Calculated properties

SnSi2C3 (space group P3m1) by PBEsol => me* 0.31 mₑ
GeSi5N8 (space group Pm), +3% uniaxial strain along [010] by PBE => frequency of the lowest Γ-point optical mode (negative values denote imaginary frequencies) 147.9 cm^-1
GeSi₇ (space group No. 146), -1.5% biaxial strain in the (0001) plane by PET-OMAD-S (machine-learned potential) => strain energy 3.099 meV atom⁻¹, average in-plane stress (tensile positive) -1.908 GPa
In₃AsSb₂ (space group No. 156), +1.5% biaxial strain in the (0001) plane, other dimensions held by PBEsol => nearest-neighbor distance averaged over all atoms 2.754 angstrom, minimum distance from In to its nearest neighbors 2.655 angstrom, first-shell In bond distance (max.) 2.847 angstrom